Calculated properties

compound, case, theory, remark, result
gaseous AlH2Br, name: bromodihydridoaluminium, r²SCAN-D4//ωB97X-D3(BJ), not checked against measurements, vertical electron affinity 0.38 eV; adiabatic electron affinity 0.88 eV; anion vertical detachment energy 1.73 eV
Si, Cl_Si, r²SCAN with HSE06 band edges, a charge may not be stable, highest stable charge 2 e